| Compound | Symmetry | System | Functional | Lowest zone-center optical phonon frequency (negative if imaginary) [cm^-1] |
|---|---|---|---|---|
| wurtzite BP | P63mc | - | MACE-MPA-0 (machine-learned potential) | 193.5 |
| MnBN2 | P-6m2, no. 187 | - | rVV10 | -27.16 |
| ferroelectric orthorhombic HfO2 | - | uniaxially strained by +1.6% along [100] | PBEsol | 118.8 |
| 4H-Ge | P63/mmc | - | PBEsol | 46.62 |
| BaTiO3 | Pm-3m, no. 221 | cell parameters taken from PbTiO3 | PBE | -141.2 |
| defect chalcopyrite ZnIn2Se4 | - | (001) plane strained biaxially by -1% | PBE | 64.88 |
| α-Ti | P63/mmc, no. 194 | - | PBEsol | 128.6 |
| Zr4AlN3 | P63/mmc, no. 194 | - | PET-MAD-S 1.6 (machine-learned potential) | 49.72 |